Simulation summary

According to binary-encounter-Bethe (BEB) theory on Hartree-Fock orbitals with an ωB97M-V threshold, gaseous MgCl(OH) (name: chloro(hydroxo)magnesium) (remark: this method missed its lab check) has a peak total electron-impact ionisation cross-section of 7.82 Å².